formula; symmetry; case; theory; result
Au4Sn5; I4/m; -; PBEsol; net moment 0.00 μB per atom
Cs2PdCl2F4; I4/mmm; -; HSE06; calculated least direct gap 2.95 eV
ScBr3(ClO2)2; C2; -; r²SCAN; net moment 0.00 μB per atom
ZnICl; P31; -; HSE06; calculated band gap 4.35 eV
Na5H3O; Cm; -; rev-vdW-DF2; net moment 0.00 μB per atom
TiMoB4; Pmmm; -; r²SCAN; volume 8.6 Å³ per atom
Mg2ZnGa2; P4/mbm; -; r²SCAN; "width of the hyperbolic range of photon energy 0.00 eV; chroma C* 7; lightness L* 89; redness a* -5; yellowness b* -5; least plasma energy over polarisations 6.88 eV"
Li3RhAl2; P3m1; -; r²SCAN; volume 13.8 Å³ per atom
Pb(N3)Br; Pnma; -; HSE06; calculated least direct gap 3.83 eV
Sc5Re2C7; Cmmm; -; r2SCAN+rVV10; "spin polarisation of the current, negative for the minority spin 0.0 %; root-mean-square Fermi velocity 4.73 10⁵ m/s; lowest plasma frequency of any direction 1.16 eV; resistivity times mean free path 28.2 10⁻¹⁶ Ω m²; resistivity times mean free path, along the best axis 16.9 10⁻¹⁶ Ω m²; resistivity times mean free path, along the worst axis 141.0 10⁻¹⁶ Ω m²"
Ge3TeI2Br2; P-3m1; -; r2SCAN+rVV10; "density 5.11 g/cm³; energy above competing phases 39 meV/atom; cohesive energy 2.87 eV/atom"
ZnC2N3; C2/m; -; r2SCAN+rVV10; static permittivity 4.5
RbNbWO6; P212121; without spin polarization; r²SCAN; "density 5.42 g/cm³; cohesive energy 6.19 eV/atom"
PO2; Fdd2; -; HSE06; calculated band gap 4.75 eV
Li2BeSiTe4; I-4; -; r²SCAN; "hole mass in the heaviest direction 0.65 mₑ; holes' distance to the next band at their edge 0.26 eV; electrons' least distance to the next band, among the states near their edge 0.97 eV; holes' least distance to the next band, among the states near their edge 0.19 eV"
Ni7CuP16; P-1; -; r²SCAN; net moment 0.00 μB per atom